Crystal, Space group, System, Theory, Result
tetragonal SrPd2InSi(100) surface, P4/nmm, 6.5 Å film, HSE06, calculated band gap 0.00 eV
Ba6NO3F2, C2/m, -, PBEsol, volume 21.1 Å³ per atom
BaLaNiBiO6, Cm, -, HSE06, calculated widest gap near the Fermi level 0.424 eV; calculated gap between filled and empty levels 0.424 eV
Ti5TaAl6, Cmmm, "Zr substituting for Ti (next to 8 Al, 1 Ta and 3 Ti), 1 in 15", mBEEF, density of states within about 0.4 eV of the Fermi level 0.699 states/eV per atom
monoclinic RhZn2Ga, P21/m, -, TM, density of states within about 0.2 eV of the Fermi level 0.378 states/eV per atom
Ni2As, Fm-3m, "Ag substituting for Ni, 1 in 16", MACE-MPA-0 (machine-learned potential), substitution energy 1.46 eV
monoclinic calcium metavanadate, C2/c, "Sn on the vanadium site, 1 in 8", HSE06, lattice constant a 10.76 Å; lattice constant b 9.973 Å; lattice constant c 5.876 Å; mean distance from the doped site to its 4 nearest neighbours 1.964 Å; change in volume per atom 2.519 %
BaLaTi2O6, P4/mmm, "neutral Ti vacancy, 30-atom cell", r²SCAN+D3(BJ), density of states within about 0.4 eV of the Fermi level 0.406 states/eV per atom